First-principles data

SG4 gives WNiAl (space group Cmmm) a mean density of states in a window of roughly ±0.2 eV centred on EF of 0.628 states/eV per atom.
vdW-DF3-opt1 predicts that Sr6Pt2Au (space group P-31m) has a mean density of states in a window of roughly ±0.2 eV centred on EF of 0.499 states/eV per atom.
WC predicts that tetragonal WPt5 (space group P4/mmm) (on the lattice of CrPt5) has a mean density of states in a window of roughly ±0.2 eV centred on EF of 1.225 states/eV per atom.
OFR2 gives trigonal Ti3NO2 (space group P-3m1) a mean density of states in a window of roughly ±0.2 eV centred on EF of 0.535 states/eV per atom.
DFT-PBEsol predicts that orthorhombic Re5Fe3 (space group Cmmm) (on the lattice of Mn5Fe3) (remark: doubtful) has a mean density of states in a window of roughly ±0.2 eV centred on EF of 0.705 states/eV per atom.
mBEEF predicts that hexagonal yttrium disilicide (-2% uniaxial strain along [0001]) has a mean density of states in a window of roughly ±0.2 eV centred on EF of 0.547 states/eV per atom, an average band velocity magnitude at EF of 7.370 10⁵ m/s, an E_strained − E_unstrained of 2.342 meV/atom and a stress along the uniaxial loading direction (positive for tension) of -2.134 GPa.
DFT-PBEsol predicts that orthorhombic NbV2Ge (space group Ama2) (on the lattice of NbV2Si) has a mean density of states in a window of roughly ±0.2 eV centred on EF of 1.323 states/eV per atom.
DFT-r2SCAN predicts that NiIrPt (space group Imma) (at 4.5 GPa) has a mean density of states in a window of roughly ±0.2 eV centred on EF of 1.417 states/eV per atom.
HSE06+D3(BJ) predicts that monoclinic PdPbS4 (space group P2/m) (on the lattice of PdSnS4) has a mean density of states in a window of roughly ±0.2 eV centred on EF of 0.028 states/eV per atom.
BEEF-vdW predicts that hexagonal Sr2Ag2PSb (space group P-6m2) (+3% biaxial strain in the (10-10) plane) has a mean density of states in a window of roughly ±0.2 eV centred on EF of 0.041 states/eV per atom.
DFT-HSE06 gives AuCu8 (space group I4/mmm) a mean density of states in a window of roughly ±0.2 eV centred on EF of 0.228 states/eV per atom.
r2SCAN+rVV10 gives rhombohedral Sc2NiVO6 (space group R3) a mean density of states in a window of roughly ±0.2 eV centred on EF of 0.422 states/eV per atom, a degree of spin polarisation around EF of 100 % and a maximum local spin moment of 1.622 μ_B.
HSE12 predicts that W2Ru5Al (space group Amm2) (on the lattice of W2Ru5Co) has a mean density of states in a window of roughly ±0.2 eV centred on EF of 0.395 states/eV per atom.
DFT-r2SCAN gives La2Ni2SnSiAs2 (space group P4mm) (+1% biaxial strain in the (001) plane, other dimensions held) a mean density of states in a window of roughly ±0.2 eV centred on EF of 0.576 states/eV per atom, an E_strained − E_unstrained of 2.659 meV/atom and a half-trace of the in-plane stress tensor (compression negative) of 1.889 GPa.
DFT (LDA) predicts that tetragonal WZnAl2 (space group I-4m2) has a mean density of states in a window of roughly ±0.2 eV centred on EF of 0.135 states/eV per atom.
DFT-r2SCAN gives orthorhombic TaMoRuCo4Rh (space group Amm2) (+1.5% uniaxial strain along [100]) a mean density of states in a window of roughly ±0.2 eV centred on EF of 0.723 states/eV per atom, an E_strained − E_unstrained of 3.776 meV/atom and a stress along the uniaxial loading direction (positive for tension) of 6.523 GPa.